Simulation summary

Within r2SCAN+D4, Ge₂P₃Si in C2/m, monoclinic is found to have a shear modulus G of 26 GPa and a modulus of elasticity of 61 GPa. CaIn₃Ni in Pnma, orthorhombic was studied in r2SCAN, where its D_calc equals 6.63 g cm⁻³, its formation energy with respect to competing phases equals 51 meV per atom, its cohesive energy equals 3.18 eV atom⁻¹ and its DOS(E_F) equals 0.33 per eV per atom. Within r2SCAN, Mg₂Sc₃Tc in P-3m1, trigonal is found to have a V/N of 20.3 Å³ per atom. olivine GeMn₂S₄ was studied in r2SCAN, where its calculated E_gap equals 1.12 eV. Within Boltzmann equation in r2SCAN, Ag₂In₂S₅Zn in Cm, monoclinic is found to have a wave-like tunneling fraction of the lattice thermal conductivity at 300 K from the Boltzmann transport equation with r2SCAN of 8.12 %, a lattice thermal conductivity anisotropy κ_max/κ_min at 300 K (r2SCAN) of 1.88, a r2SCAN phonon thermal conductivity κ_ph in the direction of poorest heat conduction at 300 K of 1.03 W/mK, a r2SCAN average phonon linewidth-to-frequency ratio at 300 K of 2.9 % and an average lattice thermal conductivity at 300 K from the Boltzmann transport equation with r2SCAN of 1.43 W/mK. ordered Ba₀.₂Sr₀.₈O in C2/m, monoclinic was studied in r2SCAN, where its D_calc equals 5.24 g cm⁻³, its formation energy with respect to competing phases equals 17 meV per atom and its cohesive energy equals 5.26 eV atom⁻¹. Gd₄NaS₅ in I4/m, tetragonal (temperature: 300) was studied in r2SCAN, where its Γ_4ph/Γ_total of heat-carrying phonons at 300 K (r2SCAN, BTE) equals 15.0 % and its thermal-conductivity-weighted median phonon mean free path at 300 K from r2SCAN BTE calculations equals 306.1 nm. Within r2SCAN, Mg₂TiO₄ (dimagnesium titanate) in P4₁22, tetragonal is found to have a V/N of 10.7 Å³ per atom. AlPdSc₂ in Fm-3m, cubic was studied in r2SCAN, where its net magnetization equals 0.00 μB per atom. Within r2SCAN+rVV10, Bi₂Mg₂Sr in P-3m1, trigonal is found to have an incompressibility of 38 GPa. ordered CdTe₀.₅Se₀.₅ in P-4m2, tetragonal (temperature: 300, mass of: Se, mass: 127.6) was studied in Boltzmann equation in r2SCAN+rVV10, with Se's mass set to 127.6, where its directionally averaged κ_L at 300 K from the r2SCAN phonon BTE with one element's mass altered equals 3.70 W/mK, its r2SCAN Boltzmann-transport lattice thermal conductivity κ_l along the best-conducting direction at 300 K after mass substitution on one element equals 3.78 W/mK, its smallest principal component of the lattice thermal conductivity tensor at 300 K from the Boltzmann transport equation with r²SCAN and a modified mass for one element equals 3.52 W/mK, its r2SCAN-BTE phonon thermal conductivity anisotropy factor (highest/lowest direction) at 300 K after changing the atomic mass of one element equals 1.07, its κ_lat (avg., isotopically pure, 300 K, r2SCAN-BTE, mass of one element modified) equals 3.73 W/mK and its r²SCAN BTE mode-averaged phonon linewidth normalized by frequency at 300 K with mass substitution on one element equals 2.74 %. Ho2GeBr2 in R-3m was studied in HSE06 (remark: with a gap too narrow to bar tunnelling), where its NMOS DIBL equals 96 mV/V and its NMOS subthreshold slope equals 76 mV per decade. Within r2SCAN, the CaHo₂Zn₃(110) surface in P4/mmm, tetragonal is found to have a specific surface energy of 1.04 J m-2. Ge3N4 in P31c was studied in r2SCAN, where its incompressibility equals 186 GPa. As measured, Ge3N4 (P31c) has a bulk modulus of 178 GPa (α). Within r2SCAN, the HgIn₃Ir(110) surface in Pm-3m, cubic is found to have a work function Φ of 3.96 eV. Within GW (G₀W₀@r2SCAN), sinhalite (AlBMgO₄) is found to have a calculated E_gap of 8.05 eV. Ni4SnGeO8 in Immm was studied in r2SCAN+U, where its incompressibility equals 146 GPa. Lu₆O₁₂W in R-3, rhombohedral was studied in r2SCAN, where its maximum phonon frequency ω_max at the Gamma point (no NAC) equals 806 1/cm, its dominant Raman peak position (120–400 cm⁻¹ window) equals 372 1/cm, its absolute Raman efficiency of the dominant line in the 120–400 cm⁻¹ window equals 60.5 10⁻⁹ per cm and steradian, its area of the dominant Raman band in the 120–400 cm⁻¹ window normalised to the whole-spectrum area equals 7 % and its differential Raman cross-section per unit volume summed over all non-LO lines between 120 and 400 cm⁻¹ equals 198.3 10⁻⁹ per cm and steradian. AgInSe₃Zn in C222₁, orthorhombic was studied in r2SCAN+rVV10, where its shear modulus G equals 17 GPa and its modulus of elasticity equals 46 GPa. the F₆K₃Tb(11-3) surface in P2₁/c, monoclinic was studied in r2SCAN, where its specific surface energy equals 0.37 J m-2. Within HSE06, Mg3SiO5 in P63mc is found to have a calculated E_gap of 3.58 eV. ordered InAs₀.₂₅P₀.₇₅ in Amm2, orthorhombic was studied in Boltzmann equation in r2SCAN, where its wave-like tunneling fraction of the lattice thermal conductivity at 300 K from the Boltzmann transport equation with r2SCAN equals 0.21 %, its lattice thermal conductivity anisotropy ratio κ_max/κ_min at 300 K (BTE, r2SCAN) equals 1.12, its lattice thermal conductivity along the least conductive direction at 300 K (BTE, r2SCAN) equals 33.77 W/mK, its mean phonon Γ/ω at 300 K (r2SCAN BTE) equals 0.61 % and its average κ_L (r2SCAN, 300 K) equals 35.8 W/mK. the Ge₂Y(170) surface in Cmmm, orthorhombic was studied in r2SCAN, where its specific surface energy equals 0.71 J m-2. BaTe3O7 in P21/c was studied in AMSET without the carriers' screening of phonons (r2SCAN's bands fitted to HSE06's, with spin-orbit coupling), where its relative contribution of polar optical phonons to electron scattering in the pure crystal at 900 K equals 96 %, its n-type power factor anisotropy at 900 K (AMSET, best-axis peak over worst-axis value at the same doping) equals 7.3, its maximum n-type power factor along the best axis at 900 K (AMSET) equals 2.3 μW/(cm K²), its σ (AMSET, n_e = 10¹⁹ cm⁻³, T = 900 K) equals 1 S/cm and its electron mobility at n = 10¹⁹ cm⁻³ and 900 K (AMSET) equals 0.0 cm² V⁻¹ s⁻¹.